Simulation summary

Formula & Symmetry & Functional & Remark & Result \\
\hline
TiAgAl2 & I-4m2 & HSE & - & density of states within about 0.2 eV of the Fermi level 0.610 states/eV per atom; mean Fermi velocity 5.075 10⁵ m/s \\
tetragonal LaMg₆Y & P4/mmm, No. 123 & HSE & - & computed band gap 0.00 eV \\
monoclinic C₂NiPd₅ & C2, No. 5 & BEEF-vdW & doubtful: it includes the strain energy of another functional's geometry & formation energy 0.19 eV per atom \\
Ca2AlSi & Amm2 & GGA-PBEsol & - & volume 25.2 Å³ per atom \\